First-principles data

MoAl4 [Cm] by r2SCAN → bulk modulus 119 GPa
La3Mg2Ga9 [Immm] by r2SCAN → bulk modulus 67 GPa